appearance of O⁺ from gaseous WOCl4(OH2) under electron impact (co-products: WCl4(OH2) + 2 e⁻) / CCSD(T)//ωB97X-D3(BJ) (remark: not checked against measurements; some of this molecule's thresholds have a large triples correction) / thermochemical threshold energy at 0 K: 19.61 eV
gas-phase dissociative electron attachment e⁻ + AsMe2(NiPr2) → AsMe(NiPr2) + CH3⁻ / r2SCAN-D4//ωB97X-D3(BJ) (remark: not checked against measurements) / thermochemical threshold energy at 0 K: 2.48 eV